First-principles data

tetragonal tin(II) oxide, isolated sheet, 1 monolayer; vdW-DF-C09; cleavage energy 0.62 J m-2
ordered AlAs0.5Sb0.5 [P3m1], (11-20)-oriented surface, thickness t = 8.4 Å; MACE-MPA-0+D3(BJ) (machine-learned potential); surface formation energy 0.68 J m-2